SiO2 layer on Si(001) (model no. 4), Si dangling bond (backed by three Si, a model of the Pb1 centre) near the interface, 0.8 Å into the Si from interface 2 by HISS (remark: one site in one model; shallow levels aren't counted) -> stable charge state at the Si VBM 1 e, stable charge state with the Fermi level at the conduction band minimum of Si -1 e
nitrogen vacancy (V_N) in the vicinity of the Si3N4/Si(111) interface, 4.2 Å into the amorphous Si3N4 from interface 2, at a site bonded to 3 Si by TASK (remark: one site in one model; shallow levels aren't counted; includes a wider rearrangement of the stack) -> stable charge state at the Si VBM 1 e, stable charge state with the Fermi level at the conduction band minimum of Si 0.00 e
vacant O site near the interface of the Hf0.5Zr0.5O2/SiO2 stack on the (001) face of Si, 3.7 Å into the amorphous Hf0.5Zr0.5O2 from interface 3, the second interface of SiO2 with Hf0.5Zr0.5O2, at a site bonded to 2 Hf + 1 Zr by TASK (remark: one site in one model; shallow levels aren't counted; a lower structure may be missing) -> stable charge state at the Si VBM 2 e, stable charge state with the Fermi level at the conduction band minimum of Si 0.00 e
a Si dangling bond (backed by two Si and one O) near the interface of Al2O3 on Si(001), 0.6 Å into the Si from interface 2, the lower (001) face of Si against Al2O3 by TASK (remark: one site in one model; shallow levels aren't counted) -> stable charge state at the Si VBM 1 e, stable charge state with the Fermi level at the conduction band minimum of Si -1 e